Simulation summary

Q: What does r2SCAN give for an O atom (bonded to 4 In; 2.88 Å from the defect) at an O vacancy holding two H (charge +2; as one H on metal and a hydroxyl; the missing O was bonded to 3 In; nearest metals In at 2.1 Å, In at 2.1 Å, In at 2.2 Å, In at 3.0 Å and In at 3.5 Å) in amorphous In-Ga-Zn oxide (In:Ga:Zn = 4:1:1) (remark: such values missed their lab check; a learned potential made the glass; the structure isn't a minimum in HSE06)?
A: The NQCC C_Q for ¹⁷O is 2.01 MHz and the ηQ is 0.76.

Task: estimate the LAK on r²SCAN geometries result for an O atom (bonded to 2 In and 2 Zn; 2.87 Å from the defect) at interstitial H (charge +1; as a hydroxyl; nearest metals Zn at 2.4 Å, In at 2.8 Å, In at 2.8 Å, In at 2.9 Å and In at 3.2 Å) in amorphous In-Zn oxide (In:Zn = 2:1) (remark: such values missed their lab check; a learned potential made the glass; the sign means little, as η is near 1).
Answer: NQCC C_Q for ¹⁷O -1.65 MHz

Q: What does r²SCAN ΔSCF on r²SCAN+rVV10 geometries give for a C atom (in C2H5Al; bonded to 3 H and C) of the adsorbed product of the step O-H* + O-AlEt2* → (O)2AlEt* + C2H6 (earlier: AlEt3 monomer binds at O-H and loses Et as C2H6) on a-InGaZnO4 with OH coverage of 6.9 nm⁻² (adsorption density 0.86 nm⁻²) (remark: not checked against measurements; one small patch, and a learned potential made the glass; the surface is metastable, as it has a lower form; the product may have lower forms)?
A: The C 1s CLS (zero at C attached to 3 H and C in gas-phase AlEt3) is -1.38 eV, the initial-state contribution to the C 1s core-level shift relative to C bonded to 3 H and C in gaseous AlEt3 is -0.24 eV and the core-hole screening (final-state) term of the C 1s shift relative to C bonded to 3 H and C in gaseous triethylaluminium is -1.14 eV.

Q: What does HSE06 ΔSCF give for an Al atom (bonded to 5 O at 1.78 to 1.89 Å; 1.7 Å from the defect's centre; 4.2 Å into the amorphous Al2O3 from the interface at the Ga face (0001) of Al0.25Ga0.75N) at an O vacancy (charge +2; 2.7 Å into the amorphous Al2O3 from the interface at the Ga face (0001) of Al0.25Ga0.75N) in a stack of Al2O3 on (0001) Al0.25Ga0.75N (remark: atoms' shifts narrowly missed their lab check; one small model of the interface; the glass has partly ordered; the frozen core made Al's shifts 12% off in test molecules)?
A: The ΔEB(Al 2p) relative to the same atom in the defect-free system is 1.48 eV.

Q: What does ωB97M-V//PBE0-D3(BJ) give for the gas-phase reaction TaF5(AsH3) → TaF5 + AsH3 (remark: not checked against measurements)?
A: The reaction free energy at 298 K and 1 bar is 1 kJ/mol, the reaction free energy at 500 K and 1 bar is -28 kJ/mol and the reaction free energy at 700 K and 1 bar is -57 kJ/mol.

Q: What does r²SCAN on r²SCAN+rVV10 geometries give for one H2O molecule in glassy La2Si2O7 (lowest-energy interstitial site of one cell, centre 1.25 Å from the nearest pristine host atom, shortest contact with the host H···O 1.49 Å) (remark: not checked against measurements; a learned potential made the glass; bonds of the glass change; for the intact gas, which may also react with the glass; counted from a lower form of the glass)?
A: The solution energy E_sol (gas-phase reference, negative = bound) is -1.26 eV.

Task: estimate the PBE0-D3(BJ)/SMD//B3LYP-D4 with 12 explicit outer waters result for the aqueous-phase deprotonation reaction [Y(C2H7O7P2)(H2O)6]²⁺ → [Y(C2H6O7P2)(H2O)6]⁺ + H⁺ (ligand, in any protonation state: 1-hydroxyethane-1,1-diphosphonate) (remark: the same calculation in ωB97M-V/SMD missed its lab check; the method's mean absolute error on like measurements is 2.2 log units).
Answer: pKa (25 °C) -3.5

Q: What does RPBE give for a lone Co adatom on the Mo-alloyed Cu(111) surface, with Mo in 25% of top-layer sites (remark: the same calculation in r2SCAN+rVV10 missed its lab check on metal adatoms; functionals disagree on its spin; the added element's arrangement is assumed)?
A: The Eb of the adatom relative to the free atom (negative = bound) is -3.090 eV.

Q: What does harmonic transition-state theory on r²SCAN+rVV10//rev-vdW-DF2 give for the reaction Si2H6* → SiH3SiH2* + H* on Ru(0001) precovered with 2.5 acac per nm² (1.59 nm² cell, acac: acetylacetonate) (remark: the same calculation in rev-vdW-DF2 missed its lab check on clean surfaces' barriers; an adsorbate has partly split; an adsorbed state may be short-lived; it may split as it lands)?
A: The base-10 logarithm of the forward reaction rate constant in s⁻¹ at 200 °C is 9.7, the base-10 logarithm of the forward reaction rate constant in s⁻¹ at 300 °C is 10.4 and the base-10 logarithm of the forward reaction rate constant in s⁻¹ at 400 °C is 10.9.

Task: estimate the HSE06 result for vanadium at the Ti position in rutile TiO2 (charge 0, spin 1/2, about C2v symmetry, nucleus: O with 1 V at 1.73 Å and 2 Ti at 2.11 to 2.12 Å, 1.73 Å from the atom with the most spin) (remark: its structure isn't quite that of the measured centre).
Answer: ¹⁷O A_iso 9.77 MHz, axial component of the ¹⁷O hyperfine tensor, (A∥ − A_iso)/2 2.83 MHz, ¹⁷O quadrupole coupling constant 1.23 MHz, quadrupolar asymmetry parameter ηQ 0.69, spin density integrated over the atom's Voronoi cell -0.054 electrons and local s-channel spin population (PAW-sphere projection) -0.002 electrons

Q: What does HSE06 on r²SCAN geometries give for ZnSe in F-43m (under (111)[11-2] shear, all other stress components relaxed) (remark: the same calculation in r2SCAN missed its lab check; another distortion may set in much earlier)?
A: The τ_ideal (est. at r2SCAN γ_peak) is 5.18 GPa.

Task: estimate the LDA on r²SCAN+rVV10 geometries result for a short-circuited ZrB2(0001)/Ga0.67Sc0.33N(0001)/ZrB2(0001) capacitor with a wurtzite film and B-terminated electrodes (8 cation layers thick, ordered alloy with zigzag minority-cation chains, AlB2-type ZrB2 strained to match the film, abrupt interfaces, single domain) (remark: the same calculation in HSE06 missed its lab check).
Answer: Φn (P pointing away from the interface) 1.13 eV, φBn at the interface where P points from the film into the electrode 1.99 eV, hole Schottky barrier height with polarization pointing away from the interface 1.98 eV and depth of the valence-band maximum below the electrode Fermi level (P toward the interface) 1.11 eV